formula & symmetry & functional & result \\
\hline
tetragonal intermetallic CoAl$_{3}$ & P4$_{2}$/mnm & r2SCAN & Im ε$_{inter}$ at ħω = 3 eV 18; Im ε$_{inter}$ at ħω = 5 eV 10 \\
tetragonal intermetallic HfIr$_{4}$Zn$_{2}$Ga & P4/mmm & r2SCAN & hafnium 5d occupation number per atom 3.1; centroid of the occupied Hf 5d PDOS (E$_{F}$ = 0) -3.61 eV; iridium 5d occupation number per atom 8.2; centroid of the occupied Ir 5d PDOS (E$_{F}$ = 0) -2.96 eV; zinc 3d occupation number per atom 10; centroid of the occupied Zn 3d PDOS (E$_{F}$ = 0) -7.28 eV \\